Simulation summary

With HSE06 on r²SCAN geometries, we obtain for a Zn atom (neighbours O at 1.91, 1.93, 1.99 and 2.05 Å; nearest metal Zn at 2.97 Å; 2.57 Å from the defect) at interstitial H (charge +1; as a hydroxyl; nearest metals Ga at 2.4 Å, Ga at 2.6 Å, Zn at 2.6 Å, Ga at 2.6 Å and Zn at 3.2 Å) in amorphous Ga-Zn-O with Ga:Zn = 2:1 (remark: such values missed their lab check; a learned potential made the glass) a ⁶⁷Zn quadrupole coupling C_Q (eQV_zz/h) of 11.0 MHz and an asymmetry parameter η of the electric field gradient tensor of 0.22.
Calculations on a Zn atom (bonded to 4 O at 1.91 to 2.04 Å) in amorphous Ga-Zn-O with Ga:Zn = 5:1 (sample 4, generated by quenching, no defect introduced) with LAK on r²SCAN geometries (remark: such values missed their lab check; a learned potential made the glass) yield a ⁶⁷Zn quadrupole coupling C_Q (eQV_zz/h) of 38.1 MHz.
Calculations on a Zn atom (bonded to 4 O; 3.58 Å from the defect) at an O vacancy holding one H (charge +1; as H on metal; the missing O was bonded to 2 In and 2 Zn; nearest metals Zn at 1.9 Å, In at 2.2 Å, In at 2.4 Å, Zn at 2.7 Å and Zn at 3.6 Å) in amorphous In-Zn-O with In:Zn = 1:5 with LAK on r²SCAN geometries (remark: such values missed their lab check; a learned potential made the glass) yield a ⁶⁷Zn quadrupole coupling C_Q (eQV_zz/h) of 15.9 MHz.
Calculations on a Zn atom (bonded to 4 O at 1.94 to 2.01 Å) (the lower in coupling of 2 such) in amorphous Ga-Zn oxide (Ga:Zn = 1:5) (defect-free, quenched sample 5) with r²SCAN with semicore states (remark: such values missed their lab check; a learned potential made the glass) yield a ⁶⁷Zn quadrupole coupling C_Q (eQV_zz/h) of 7.1 MHz.
Calculations on a Zn atom (bonded to 3 O; to 4 O without the defect; 3.99 Å from the defect) at an O vacancy (charge +2; the missing O was bonded to 2 Ga and 1 Zn; nearest metals Ga at 1.7 Å, Ga at 2.0 Å, Zn at 2.3 Å, Ga at 2.6 Å and Ga at 2.7 Å) in amorphous Ga-Zn-O with Ga:Zn = 1:1 with HSE06 on r²SCAN geometries (remark: such values missed their lab check; a learned potential made the glass) yield a ⁶⁷Zn quadrupole coupling C_Q (eQV_zz/h) of 47.7 MHz.
Calculations on a Zn atom (bonded to 4 O at 1.90 to 2.02 Å) in amorphous Ga-Zn-O with Ga:Zn = 1:2 (sample 5, generated by quenching, no defect introduced) with LAK on r²SCAN geometries (remark: such values missed their lab check; a learned potential made the glass) yield a ⁶⁷Zn quadrupole coupling C_Q (eQV_zz/h) of -17.8 MHz.
Calculations on a Zn atom (bonded to 5 O; 2.62 Å from the defect) at interstitial H (charge +1; as a hydroxyl; nearest metals Ga at 2.4 Å, Zn at 2.6 Å, Zn at 2.7 Å, In at 2.7 Å and Ga at 3.0 Å) in a-InGaZnO (In:Ga:Zn = 2:1:3) with r²SCAN (remark: such values missed their lab check; a learned potential made the glass; the sign means little, as η is near 1) yield a ⁶⁷Zn quadrupole coupling C_Q (eQV_zz/h) of 21.8 MHz and an asymmetry parameter η of the electric field gradient tensor of 0.96.
With LAK on r²SCAN geometries, we obtain for a Zn atom (bonded to 3 O; to 4 O without the defect; 3.38 Å from the defect) at an O vacancy holding two H (charge +2; as one H on metal and a hydroxyl; the missing O was bonded to 4 Zn; nearest metals Zn at 1.9 Å, Zn at 1.9 Å, Zn at 2.1 Å, Zn at 3.2 Å and Zn at 3.4 Å) in amorphous In-Zn-O with In:Zn = 1:3 (remark: such values missed their lab check; a learned potential made the glass) a ⁶⁷Zn quadrupole coupling C_Q (eQV_zz/h) of 55.0 MHz.
Calculations on a Zn atom (bonded to 4 O; 3.87 Å from the defect) at an O vacancy (charge 0; the missing O was bonded to 3 In and 1 Zn; nearest metals Zn at 1.8 Å, In at 1.8 Å, In at 2.5 Å, In at 2.7 Å and Zn at 3.8 Å) in amorphous In-Zn oxide (In:Zn = 2:1) with LAK on r²SCAN geometries (remark: such values missed their lab check; a learned potential made the glass) yield a ⁶⁷Zn quadrupole coupling C_Q (eQV_zz/h) of 24.3 MHz.
Calculations on a Zn atom (bonded to 4 O; 3.81 Å from the defect) (the lower in coupling of 2 such) at an O vacancy (charge 0; the missing O was bonded to 2 Ga and 1 Zn; nearest metals Ga at 1.5 Å, Ga at 1.6 Å, Zn at 1.9 Å, Ga at 3.5 Å and Zn at 3.5 Å) in a-InGaZnO (In:Ga:Zn = 1:3:2) with HSE06 on r²SCAN geometries (remark: such values missed their lab check; a learned potential made the glass) yield a ⁶⁷Zn quadrupole coupling C_Q (eQV_zz/h) of -27.8 MHz.
With HSE06 on r²SCAN geometries, we obtain for a Zn atom (bonded to 4 O; 3.21 Å from the defect) at an O vacancy (charge 0; the missing O was bonded to 2 In and 1 Zn; nearest metals In at 1.9 Å, Zn at 2.3 Å, Zn at 2.6 Å, In at 2.7 Å and Zn at 3.2 Å) in a-InGaZnO (In:Ga:Zn = 2:1:2) (remark: such values missed their lab check; a learned potential made the glass; it may ionize in a larger cell) a ⁶⁷Zn quadrupole coupling C_Q (eQV_zz/h) of -25.9 MHz.
With r²SCAN, we obtain for a Zn atom (bonded to 4 O; 3.38 Å from the defect) at interstitial H (charge -1; as a hydroxyl; nearest metals Zn at 2.4 Å, Ga at 2.4 Å, Ga at 2.6 Å, Ga at 2.8 Å and Zn at 3.1 Å) in a-InGaZnO (In:Ga:Zn = 1:3:6) (remark: such values missed their lab check; a learned potential made the glass; metals trap two of the electrons, and in HSE06 such forms are almost never as stable as charge +1) a ⁶⁷Zn quadrupole coupling C_Q (eQV_zz/h) of -26.9 MHz and an asymmetry parameter η of the electric field gradient tensor of 0.80.
With LAK on r²SCAN geometries, we obtain for a Zn atom (neighbours O at 1.90, 2.07 and 2.08 Å; H at 1.57 Å; nearest metal In at 3.07 Å; 1.57 Å from the defect) at an O vacancy holding one H (charge -1; as H on metal; the missing O was bonded to 3 In and 1 Zn; nearest metals In at 2.0 Å, In at 2.0 Å, Zn at 2.3 Å, In at 2.7 Å and Zn at 3.2 Å) in a-InGaZnO (In:Ga:Zn = 4:2:3) (remark: such values missed their lab check; a learned potential made the glass; it may ionize in a larger cell; metals trap two of the electrons, and in HSE06 such forms are almost never as stable as charge +1; the sign means little, as η is near 1) a ⁶⁷Zn quadrupole coupling C_Q (eQV_zz/h) of 32.4 MHz and an asymmetry parameter η of the electric field gradient tensor of 0.90.
Calculations on a Zn atom (bonded to 4 O; 2.39 Å from the defect) at interstitial H (charge +1; as a hydroxyl; nearest metals Zn at 2.3 Å, Zn at 2.4 Å, Ga at 2.4 Å, Ga at 2.5 Å and In at 3.0 Å) in a-InGaZnO (In:Ga:Zn = 2:3:1) with LAK on r²SCAN geometries (remark: such values missed their lab check; a learned potential made the glass) yield a ⁶⁷Zn quadrupole coupling C_Q (eQV_zz/h) of 10.8 MHz.
Calculations on a Zn atom (neighbours O at 1.97, 2.01 and 2.01 Å; H at 1.65 Å; nearest metal Zn at 2.57 Å; 1.65 Å from the defect) at an O vacancy holding one H (charge +1; as H on metal; the missing O was bonded to 1 In and 2 Zn; nearest metals Zn at 1.7 Å, Zn at 1.7 Å, Zn at 2.8 Å, In at 3.0 Å and In at 3.3 Å) in a-InGaZnO (In:Ga:Zn = 1:1:4) with r²SCAN (remark: such values missed their lab check; a learned potential made the glass; includes a lasting rearrangement of the glass) yield a ⁶⁷Zn quadrupole coupling C_Q (eQV_zz/h) of 19.8 MHz and an asymmetry parameter η of the electric field gradient tensor of 0.43.
With HSE06 on r²SCAN geometries, we obtain for a Zn atom (bonded to 4 O; 2.43 Å from the defect) at interstitial H (charge -1; as a hydroxyl; nearest metals Ga at 2.3 Å, Zn at 2.4 Å, In at 3.0 Å, Ga at 3.1 Å and In at 3.1 Å) in a-InGaZnO (In:Ga:Zn = 1:1:2) (remark: such values missed their lab check; a learned potential made the glass; it may ionize in a larger cell; metals trap two of the electrons, and in HSE06 such forms are almost never as stable as charge +1) a ⁶⁷Zn quadrupole coupling C_Q (eQV_zz/h) of 11.6 MHz.